Computed values

[r2SCAN] LuFrS2, film, in (11-20) orientation,, ~8 Å thick, indexed on the ordered crystal's axes, outermost Fr replaced by Cs: valence band maximum below the vacuum level = 4.40 eV
[TASK] ZrHf2S2Se4, neutral S-on-Se antisite (next to 2 Hf and 1 Zr) in a sheet, cell size N_atoms = 27: valence band maximum below the vacuum level = 6.30 eV
[r²SCAN-L] HfZrSnSe6 in R3, sheet, 2 layers: valence band maximum below the vacuum level = 5.96 eV
[HISS] YbCs2Cl4 in I4/mmm, (100) surface, 10.6 Å thick film: valence band maximum below the vacuum level = 4.31 eV
[r²SCAN+rVV10] wurtzite CdTe in P6_3mc, (10-10) surface, 4.0 Å thick film: valence band maximum below the vacuum level = 5.57 eV [experiment: CdTe (F-43m): ionisation energy 5.72 eV]
[HSE06] MgRb2ClBr3 in Immm, (100) surface, 5.0 Å thick film: valence band maximum below the vacuum level = 6.58 eV
[r2SCAN] ZrO2, film, in (110) orientation,, ca. 7 Å thick: valence band maximum below the vacuum level = 6.13 eV
[HSE06] Tl4InI5, (010) film, about 10 Å thick: valence band maximum below the vacuum level = 5.22 eV
[r2SCAN] ScRbO2, film, in (110) orientation,, ~10 Å thick, indexed on the ordered crystal's axes, outermost Rb replaced by K: valence band maximum below the vacuum level = 4.66 eV
[HISS] pyroxene-type GaBiO3, (001) surface, 9.9 Å thick film: valence band maximum below the vacuum level = 5.58 eV
[HISS] BaTlSb in P63mc, (10-10) surface, 12.6 Å film: valence band maximum below the vacuum level = 3.45 eV
[PBEsol] CuSrP in P-6m2, (11-20) surface, 10.1 Å thick film: valence band maximum below the vacuum level = 3.21 eV